Simulation summary

Sc5In2N7 [C2/m] / DFT-PBE / unit cell dimension a 10.65 Å / length of lattice vector b 3.242 Å / unit-cell edge length c 9.714 Å